First-principles data

Task: estimate the r2SCAN+D3(BJ) result for monoclinic HfSnPtS6 (No. 8).
Answer: average distance d_avg from Sn to the 6 nearest atoms 2.554 Å and average distance d_avg from Hf to the 6 nearest atoms 2.543 Å

Task: estimate the r2SCAN+D3(BJ) result for monoclinic HfTiSnS6 (No. 8).
Answer: average distance d_avg from Sn to the 6 nearest atoms 2.556 Å and average distance d_avg from Ti to the 6 nearest atoms 2.454 Å